Crystal  System  Theory  Remark  0 K thermochemical limit for the reaction [eV]
the gas-phase dissociative ionization e⁻ + WO(NMe2) → WO + NMe2⁺ (rearranged) + 2 e⁻  -  PBE0-D3(BJ)//ωB97X-D3(BJ)  not checked against measurements; a ground state's spin is unsure  9.59
gas-phase dissociative ionization e⁻ + CoCp(CO)(NCMe) → CoCp(NCMe) + CO⁺ + 2 e⁻  NCMe: acetonitrile  B2GP-PLYP-D3(BJ)//ωB97X-D3(BJ)  not checked against measurements; the double hybrid and the other functionals disagree; a ground state's spin is unsure; spin-contaminated  16.46
gas-phase DEA channel TaF$_{5}$(OH$_{2}$) + e⁻ → TaF$_{4}$(OH$_{2}$)⁻ (as loosely bound fragments) + F  -  CCSD(T)//ωB97X-D3(BJ)  not checked against measurements  4.46
the gas-phase dissociative ionization e⁻ + Co(MeCp)(C4H6) → Co(C4H6)⁺ + MeCp + 2 e⁻  ligand: butadiene  PBE0-D3(BJ)//ωB97X-D3(BJ)  not checked against measurements  10.02